Computed values

Formula & Symmetry & Case & Method & Result & measured \\
\hline
SrNi$_{11}$AuB$_{6}$ & No. 8 & - & r2SCAN meta-GGA & average DOS within approximately ±0.4 eV of the Fermi level 0.472 states/eV per atom & - \\
Mg2Si & Fm-3m & Ca substituting for Mg, 1 in 16 & HSE06@PBE & calculated largest E$_{g}$ near the Fermi energy 0.697 eV; calculated E$_{gap}$ (HOMO-LUMO) 0.697 eV & undoped Mg2Si (Fm-3m): band gap 0.78 eV (0 K) \\